DFT results

HSE06 run on LaAuO2 (space group R-3m), wavelength: 193 finished: real part of the complex refractive index at 193 nm from HSE06 bands = 2.04, birefringence at 193 nm from the HSE06 band structure = 0.737
r2SCAN run on orthorhombic lutetium beryllium chromium oxide (LuBeCrO4) (space group Pnma) (remark: without scattering by spins) finished: κph,a (300 K, r2SCAN BTE) = 6.87 W/(m·K), component of the lattice thermal conductivity tensor along b at room temperature (DFT-r2SCAN, BTE) = 12.22 W/(m·K), c-axis phonon thermal conductivity κph at room temperature (Boltzmann transport equation, r²SCAN meta-GGA) = 4.41 W/(m·K), lattice contribution to the thermal conductivity at room temperature (directional average, single isotope per element, r2SCAN + BTE) = 7.86 W/(m·K), highest principal lattice thermal conductivity (LTC) at room temperature from an r2SCAN phonon BTE calculation = 12.22 W/(m·K)
Meep, on r2SCAN run on Ca3LaGe4 (space group Pmm2) finished: wire-grid polarizer extinction ratio at 365 nm = 34.3 dB, optical transmission through the wire-grid polarizer (WGP) at 365 nm = 65 %
r2SCAN, with a whole hole run on orthorhombic Si2ON2 (disilicon dinitride oxide) (space group Cmc2_1), element: N, hole: whole finished: N K-edge energy at the first inflection point (full core hole) = 402.2 eV, position of the first N K-edge XANES peak (full core hole) = 402.9 eV, full-core-hole (FCH) N 1s photoabsorption cross section at the lowest-energy peak = 2.195 Mb, energy of the strongest N K-edge peak (full core hole) = 402.9 eV